Crystal & Symmetry & Functional & Remark & Result \\
\hline
Ir$_2$MnSn$_4$ & R$\bar{3}$m, no. 166 & MACE-MPA-0 (machine-learned potential) & not the ground state & E$_f$ -0.09 eV per atom \\
As$_6$Ba$_4$BiLi$_8$Sn & I$\bar{4}$2m, no. 121 & r²SCAN & - & atomic volume 23.0 Å3/atom \\